Simulation summary

With PBEsol, we obtain for a (101̄0)-oriented CoPt₂Cu surface in R3̄m, #166 (7.8 Å slab) a density of states within about 0.2 eV of the Fermi energy of 0.969 states/eV per atom, a degree of spin polarisation around EF of -53.45 % and a highest spin moment of any atom of 2.034 μB.
Calculations on the (100) surface of Ni2HfGe2 in P4/nmm (5.6 Å film) with LDA yield a density of states within about 0.2 eV of the Fermi energy of 0.753 states/eV per atom.
With HSE12s, we obtain for Y₄HfN₅ in I4/m, #87 a density of states within about 0.2 eV of the Fermi energy of 0.124 states/eV per atom.
With PBEsol, we obtain for Ir4Ni5 in I4/mmm a density of states within about 0.2 eV of the Fermi energy of 1.542 states/eV per atom, an isotropic shear modulus μ (Hill approximation) of 136.0 GPa, a polycrystalline Young's modulus (Hill) of 353.8 GPa, a second-order elastic constant C11 of 508.4 GPa, a second-order elastic constant C12 of 164.8 GPa and a second-order elastic constant C13 of 228.7 GPa.
Calculations on the (100) surface of Ti2PtAl3 in Cmmm (9.5 Å film) with r²SCAN yield a density of states within about 0.2 eV of the Fermi energy of 0.598 states/eV per atom.
Calculations on a (001)-oriented TaNb₄Se₂S₂ surface in C2/m, #12 (20.8 Å slab) with PBEsol yield a density of states within about 0.2 eV of the Fermi energy of 0.511 states/eV per atom.
Calculations on a (100)-oriented BaSrRhO₃ surface in C2/m, #12 (13.0 Å slab) with PBEsol yield a density of states within about 0.2 eV of the Fermi energy of 0.360 states/eV per atom.
With HSE12s, we obtain for a (101̄1)-oriented Pt₆Ga₈Si surface in R3̄, #148 (11.7 Å slab) a density of states within about 0.2 eV of the Fermi energy of 0.240 states/eV per atom.
Calculations on a (100)-oriented Au₂Zn₂In surface in P4/mbm, #127 (3.9 Å slab) with r²SCAN yield a density of states within about 0.2 eV of the Fermi energy of 0.335 states/eV per atom.
Calculations on BaCu₄P₂ in C2/m, #12 with HSE06 yield a density of states within about 0.2 eV of the Fermi energy of 0.287 states/eV per atom.
Calculations on a (110)-oriented ScPtAgIn surface in F4̄3m, #216 (7.0 Å slab) with PBEsol (remark: doubtful) yield a density of states within about 0.2 eV of the Fermi energy of 0.495 states/eV per atom.
Calculations on a (112̄0)-oriented SrAl surface in R3̄m, #166 (11.2 Å slab) with r2SCAN+rVV10 yield a density of states within about 0.2 eV of the Fermi energy of 0.823 states/eV per atom.
With PBEsol, we obtain for a (110) film of Zr2MnRh (about 11 Å thick) a density of states within about 0.2 eV of the Fermi energy of 0.768 states/eV per atom, a degree of spin polarisation around EF of -41.14 % and a highest spin moment of any atom of 2.411 μB.
Calculations on a 2D form of tantalum(IV) selenide in Cmce, #64 (thickness of 3 layers) with r2SCAN+D3(BJ) yield a density of states within about 0.2 eV of the Fermi energy of 0.773 states/eV per atom.
Calculations on a (110)-oriented film of molybdenum(IV) oxide (roughly 10 Å in thickness, outermost O sites occupied by Se) with optB88-vdW yield a density of states within about 0.2 eV of the Fermi energy of 0.561 states/eV per atom.
Calculations on a (001)-oriented Y₃Zn₂Si₄ surface in C2/m, #12 (15.7 Å slab) with HSE06 yield a density of states within about 0.2 eV of the Fermi energy of 0.290 states/eV per atom.